First-principles data

With r2SCAN meta-GGA, we obtain for Zr7Zn in P4/mmm a DOS at the Fermi level of 1.10 per eV per atom.